Calculated properties

Task: estimate the GGA-PBEsol result for α-Al2O3 (R-3c) (at 5 GPa).
Answer: lowest zone-centre optic mode frequency (negative when imaginary) 310.7 cm⁻¹ and orientationally averaged electronic relative permittivity εr,∞ 3.243
In experiments on Al2O3 (sapphire, R-3c) at ambient pressure, the electronic permittivity is 3.071 (single crystal, extrapolated from visible refractive index, refractive index dispersion).

Q: What does PET-OMAD-S+D3(BJ) (machine-learned potential) give for Sn₄Se₃S₅ (Cm)?
A: The lowest zone-centre optic mode frequency (negative when imaginary) is 65.67 cm⁻¹.